First-principles data

At the LAK on r2SCAN geometries level, an O atom (of a hydroxyl; neighbours Zn at 1.95 Å (which has 4 O), In at 2.19 Å (6 O); H at 0.963 Å; 0.96 Å from the defect) at interstitial H (charge -1; as a hydroxyl; nearest metals Zn at 2.5 Å, Ga at 2.7 Å, In at 2.9 Å, Ga at 3.3 Å and Ga at 3.6 Å) in amorphous InGaZnO4 of low density (5.24 g/cm³) (remark: such values missed their lab check; a learned potential made the glass; metals trap two of the electrons, and in HSE06 such forms are almost never as stable as charge +1; includes a lasting rearrangement of the glass) shows a ¹⁷O quadrupole coupling constant (C_Q) of -7.51 MHz and an asymmetry parameter η of the electric field gradient tensor of 0.74.